Computed values

Compound, Symmetry, Theory, Remark, Energy of mixing from CaTiO3 and SrTiO3 in the Imma structure [meV/atom]
orthorhombic SrCaTi2O6, Imm2, GGA-PBEsol, doubtful: the cell and its end members may not have kept one structure, 8.212